Calculations on Al on Si's site next to O on N's site in Si2N2O (space group Cmc21) (in its lowest form at each charge) with hybrid DFT (HSE06) (remark: the supercell may bias an open shell's anisotropy; not checked against measurements) yield a defect level E(+1/0) − E$_{v}$, hydrostatic strain with ΔV/V₀ = -1.5% of 0.064 eV, a defect level E(+1/0) − E$_{v}$, hydrostatic strain with ΔV/V₀ = +1.5% of 0.020 eV, a CTL (+1/0) referenced to the valence band edge, -2% in-plane biaxial strain on (001) of 0.158 eV, an ε(+1/0) − E$_{VBM}$ under [100] uniaxial stress at -1% strain of 0.056 eV and an ε(+1/0) − E$_{VBM}$ under [100] uniaxial stress at +1% strain of 0.022 eV.
With HISS, we obtain for the point defect Te$_{O}$ in sapphire (alumina) (net spin 1 μB at charge +1 and 0 μB at charge 0) (remark: such values missed their lab check) a FWHM at 0 K of the luminescence from electron capture by a centre of charge +1 of 0.67 eV and a 0 K emission peak width (FWHM) for capture of a VBM hole by the 0 charge state of 0.63 eV.
With hybrid DFT (HSE06), we obtain for Cl on O's site in amorphous Ga-Zn oxide (Ga:Zn = 2:1) (remark: a learned potential made the glass; not checked against measurements) a SD over sites of the energy of incorporation from ½Cl$_{2}$ into an existing oxygen vacancy (charge 0 before, +1 after, Fermi level at the conduction band edge) of 0.38 eV and a SD over sites of the energy of incorporation from ½Cl$_{2}$ into an existing oxygen vacancy (charge +2 before, +1 after, Fermi level at the conduction band edge) of 0.20 eV.
Calculations on an O atom (bonded to 1 In and 2 Ga; to 1 In, 2 Ga and 1 Zn without the defect; 2.08 Å from the defect) at an O vacancy (charge +2; the missing O was bonded to 3 Ga and 1 Zn; nearest metals Ga at 2.1 Å, Ga at 2.3 Å, Ga at 2.3 Å, Zn at 2.4 Å and Ga at 3.0 Å) in In-Ga-Zn oxide (amorphous, 1:3:2 metal atomic ratio) with DFT (r2SCAN) (remark: not checked against measurements; a learned potential made the glass; without the cell's charged background, about 0.2 eV higher per unit of positive charge; with the core hole its sign may differ) yield an initial-state O 1s core-level binding energy shift relative to the O average in the defect-free film of 1.23 eV and an O 1s binding energy shift without final-state effects, relative to the same atom in the absence of the defect of 0.60 eV.